Computed values

compound	symmetry	method	E(VB) − E(VB−1) [eV]
PtF4	P212121	DFT (r2SCAN)	0.00
monoclinic double perovskite NbO6ScSr2	-	DFT (r2SCAN)	0.00
Cs-Rb-Mg-Pb compound CsRbMgPb	No. 11	DFT (r2SCAN)	0.04
AlC2N4Na	No. 60	DFT (r2SCAN)	0.00
Ge3N4Sr8	No. 9	r2SCAN+rVV10	0.01
BaClMoO4	No. 12	r2SCAN+rVV10	0.11
rubidium hydrogen sulfate	No. 7	DFT (r2SCAN)	0.00
Br6CaRbSb	No. 149	r2SCAN+rVV10	0.79
C11H16NO5P	P21	r2SCAN+rVV10	0.36
ThPtSn	F-43m	DFT (r2SCAN)	0.00
F5HNa6	No. 12	DFT (r2SCAN)	2.46
copper indium titanium sulfide CuInTiS3	No. 11	DFT (r2SCAN)	0.09
barium palladium thorium oxide Ba4Pd3ThO12	No. 166	DFT (r2SCAN)	0.06
C14H14ClNO2S	P-1	r2SCAN+rVV10	0.02
rubidium promethium fluoride RbPm2F7	No. 65	DFT (r2SCAN)	0.00
K2Ag2ThS4	C2/m	r2SCAN+rVV10	0.47
C12H15BN2	No. 11	r2SCAN+rVV10	0.08
bismuth indium sulfide BiInS	No. 62	r2SCAN+rVV10	0.00
C14H18Ag2I4N2	No. 2	r2SCAN+rVV10	0.04
samarium selenite	No. 2	DFT (r2SCAN)	0.01
AsMoO6Rb	No. 70	DFT (r2SCAN)	0.00
C6H10N4	No. 14	r2SCAN+rVV10	0.00
C7H5BrO2	No. 15	r2SCAN+rVV10	0.00
mercury thallium fluoride Hg2TlF	No. 59	r2SCAN+rVV10	1.29